{"formula": "Ba1 Bi2 O2 Se3 Sr1", "sg": "Cm", "xc": "HSE06", "computed bandgap energy [eV]": 1.87}